{"compound": "RP-phase Sr5Ti4O13 with 1 Sn_Ti per 2 f.u.", "system": "SG C2, stress = 0", "method": "r²SCAN+rVV10", "remark": "not checked against measurements", "O character of the VBM": 0.98, "fraction of Ti character at the bottom of the conduction band": 0.95}